Simulation summary

the gas-phase ion-pair formation e⁻ + Mg(OH)(Me-amd) → Mg(OH)⁺ + Me-amd⁻ + e⁻, Me-amd: N,N'-dimethylacetamidinato by ωB97M-V//ωB97X-D3(BJ) (remark: not checked against measurements) -> thermochemical reaction threshold ΔE(0 K) 10.01 eV
Sn at the Σ5 (310)[001] symmetric tilt grain boundary in bcc W, substituting for W, 1.26 solute atoms per nm² by PBEsol + Landauer transport (remark: the same calculation in r2SCAN missed its lab check on pure metals' clean boundaries; may not be converged) -> solute contribution to the specific grain boundary resistance 0.2 fΩ m², AR 1.23 fΩ m², mean electron reflectivity 54.0 %, Landauer–Büttiker conductance per unit area 0.4383 ×10¹⁵ S/m²
GaN, manganese at the gallium position complexed with oxygen at the nitrogen position, ground-state configuration in each charge state by r2SCAN meta-GGA (remark: the pair may not be bound; not checked against measurements) -> (2+/+) double donor level above the valence band 0.21 eV, ∂(ε(+2/+1) − E$_{VBM}$)/∂P 1 meV/GPa, pressure derivative of the (+2/+1) level depth below the conduction-band minimum 35 meV/GPa
bare Mo(110), band of the C-H stretch of CH bonded to two C and Mo (one mode per cell) at the reacting site after the step RuCp2 → Ru(C5H5)* + C5H5*, 1.1 nm² cell by DFT (PBEsol) (remark: not checked against measurements; the product may have lower forms) -> per-cell infrared absorption intensity for light polarized normal to the surface 0.1 km/mol
α-cristobalite SiO$_2$(101) surface with a single-silanol density of 4.9 nm⁻², reaction O-Sb(OEt)2* + H2O → O-Sb(OH)(OEt)* + EtOH (co-reactant's ligand exchange; following O-H* + Sb(OEt)3 → O-Sb(OEt)2* + EtOH; the grafted Sb is bonded to one O of the surface), 1.63 nm² supercell by RPBE//r²SCAN+rVV10 (remark: r2SCAN+rVV10 missed its lab check on barriers) -> barrier height referenced to the adsorbed state 0.84 eV, TS energy vs. separated reactants 0.51 eV, reverse reaction barrier relative to the adsorbed product state 0.03 eV, ΔE‡_overall, largest rise from any state to a subsequent one, desorption step included 0.84 eV
a-In–Ga–Zn–O with cation ratio In:Ga:Zn = 2:1:2, O atom (bonded to 2 In and 1 Zn; to 3 In and 1 Zn without the defect; 3.48 Å from the defect) at an O vacancy (charge +2; the missing O was bonded to 2 In, 1 Ga and 1 Zn; nearest metals Ga at 1.6 Å, Zn at 2.1 Å, In at 2.6 Å, In at 2.8 Å and Zn at 3.4 Å) by r2SCAN meta-GGA (remark: such values missed their lab check; a learned potential made the glass) -> C_Q(¹⁷O) 5.59 MHz, quadrupolar asymmetry parameter η$_Q$ 0.47
OH-terminated amorphous Al$_2$O$_3$ (7.2 OH nm⁻²), C atom (bonded to 2 H, O and C; one of 4 alike) of intact adsorbed Si(OEt)4, θ = 0.45 nm⁻² by PBEsol ΔSCF on r²SCAN+rVV10 geometries (remark: its lab check passed, but had no case like this; one small patch, and a learned potential made the glass; the surface is metastable, as it has a lower form) -> BE(C 1s) relative to E$_{vac}$ of the surface prior to adsorption (single-line experimental calibration) 292.01 eV
trigonal W$_2$C (P$\bar{3}$1m), F$_{i}$ migration, transport along [001], the axis of lowest mobility by PBEsol + harmonic transition-state theory on rescaled r²SCAN geometries and vibrations (remark: not checked against measurements; most of the impurity would be trapped at vacancies, so a measured diffusivity would be lower; reaching this path from the most stable site may cost more) -> common logarithm of the diffusion constant in m² s⁻¹ at 100 °C -38.5, common logarithm of the diffusion constant in m² s⁻¹ at 400 °C -24.4, common logarithm of the diffusion constant in m² s⁻¹ at 800 °C -17.9, effective activation energy of diffusivity, −k$_B$ d(ln D)/d(1/T), at 400 °C 2.35 eV, log10 D$_0$ (D$_0$ in m²/s, T = 400 °C) -6.9
rock-salt PbSe (Fm-3m), interstitial Li, with the pure elements as reservoirs by r²SCAN+rVV10 with HSE06 band edges (remark: a lower state may be missing; not checked against measurements) -> defect formation enthalpy with the Fermi energy at midgap -0.91 eV, favored charge state for the Fermi level at the gap center 1 e
cleavage of the Ge–O bond by HCl in water for the GeH(SiH$_3$)$_2$-OH cluster model of SiGe, 3 additional explicit water molecules, 1 M preassociated etchant, associative pathway by ωB97M-V/SMD//B3LYP-D4 (remark: this method missed its lab check; no saddle was found, so a constrained structure stands in for it) -> ΔE(TS2, Ge–O cleavage) relative to separated reactants -56.2 kJ/mol
a-InGaZnO$_4$ (6.9 OH/nm²), band of the O-H stretch of hydrogen-bonded OH bonded to Ga and In (the higher in wavenumber of 2 such; one mode per cell) at the reacting site before the step O-SiH2(NEt2)* + H2O → O-SiH2(OH)* + HNEt2 (earlier: SiH2(NEt2)2 binds at O-H and loses NEt2 as HNEt2), 1.2 nm² surface cell by r²SCAN+rVV10 (remark: such values missed their lab check in r2SCAN+rVV10; one small patch, and a learned potential made the glass) -> harmonic frequency ω 3412 cm⁻¹, ν̃_harm with H replaced by ²H 2489 cm⁻¹
GaN (P63mc) with Cl on 2.78% of the N sites (1.2×10²¹ cm⁻³), periodic array of neutral dopants, at the undoped r2SCAN lattice, no spin-orbit coupling by HSE06 on r²SCAN geometries (remark: this method missed its lab check) -> calculated band-gap change ΔE$_g$ for jellium electron doping of the pure host to the same carrier concentration -0.230 eV, increase in the absorption threshold energy on adding the same number of electrons to the undoped host in jellium 1.982 eV, optical effective mass of the undoped host with the same number of electrons added in a jellium background 0.557 m_0, unscreened Drude plasma energy with the dopants replaced by jellium at the same free-electron density 2.46 eV